Simulation summary

Formula & Case & Method & on-site IFC of Be (softest axis) [eV/Å²] & Intermediate principal on-site spring constant k$_{mid}$ of beryllium [eV/Å²] & Be self-force constant along the stiffest principal axis [eV/Å²] \\
\hline
zincite (OZn) & $\mathrm{Be_{Zn}}$ defect, electrically neutral & r²SCAN & 10.6 & 10.6 & 11.1 \\